DFT results

the aqueous cleavage of the Ge-N bond of GeF3-NH2 (a cluster model of the oxidised surface of a nitride of Ge) by H2O2 (keeping its O-O bond) (3 further explicit waters, etchant at 1 mol/L, associative path) was studied in LC-ωPBE-D3(BJ)/SMD//B3LYP-D4 (remark: this method missed its lab check), where its ΔG of adduct intermediate IM4 with respect to the separate reactants at 25 °C equals -65.9 kJ/mol, its Gibbs energy of the fifth transition state relative to the separated reactants, Ge-N breaks and H transfer, 25 °C equals 21.0 kJ/mol and its relative free energy of the product complex (PC) at 25 °C, with the sum of the isolated reactants set to zero equals -61.1 kJ/mol.
B-N bond hydrolysis of B(NH<sub>2</sub>)(OH)-NHB(NH<sub>2</sub>)<sub>2</sub> (BN cluster model) in water (3 further explicit waters, in pure water, associative path) was studied in PBE0-D3(BJ)/SMD//B3LYP-D4 (remark: this method missed its lab check), where its ΔG of adduct intermediate IM4 with respect to the separate reactants at 25 °C equals 24.3 kJ/mol, its Gibbs free energy of the fifth transition state (B–N bond cleavage) relative to the separated reactants at 25 °C equals 38.4 kJ/mol and its relative free energy of the product complex (PC) at 25 °C, with the sum of the isolated reactants set to zero equals -12.6 kJ/mol.
Within ωB97M-V/SMD//B3LYP-D4, the aqueous cleavage of the Si-O bond of SiF3-OSiH3 (a cluster model of SiO2) by H3PO4 (2 further explicit waters, etchant at 1 mol/L, associative path) (remark: this method missed its lab check) is found to have a ΔG of adduct intermediate IM4 with respect to the separate reactants at 25 °C of 35.8 kJ/mol, a Gibbs free energy of the fifth transition state (Si–O bond cleavage) relative to the separated reactants at 25 °C of 49.0 kJ/mol and a relative free energy of the product complex (PC) at 25 °C, with the sum of the isolated reactants set to zero of 34.0 kJ/mol.